Crystal; Space group; Method; Remark; Highest Γ-point phonon frequency [1/cm]
CdCuAg4; C2/m, #12; HISS; without LO-TO splitting; 167
YSI; R-3m; rev-vdW-DF2; without LO-TO splitting; 289
La4Ag3Zn; P4/mmm, #123; DFT-r2SCAN; without LO-TO splitting; 116
NaCaLaF6; P3, #143; DFT-r2SCAN; without LO-TO splitting; 407